{"compound": "fifth transition state in the aqueous cleavage of the Si-O bond of SiF3-OGa(OH)2(H2O) (a cluster model of a silicate of Ga) by F⁻", "system": "3 further explicit waters, etchant at 1 mol/L, associative path; at this point: Si-O breaks", "method": "B3LYP-D4/C-PCM", "d(Si–O) for the bond to the leaving group [Å]": 2.911, "magnitude of the unstable-mode frequency [cm⁻¹]": 85}
{"compound": "first transition state in the aqueous cleavage of the Si-O bond of SiF3-OZr(OH)3 (a cluster model of a silicate of Zr) by F⁻", "system": "3 further explicit waters, etchant at 1 mol/L, associative path; at this point: Si-F forms", "method": "B3LYP-D4/C-PCM", "d(Si–O) for the bond to the leaving group [Å]": 1.574, "magnitude of the unstable-mode frequency [cm⁻¹]": 105, "silicon–fluorine separation along the forming bond [Å]": 2.355, "angle of the bond being formed to the leaving-group bond [deg]": 84}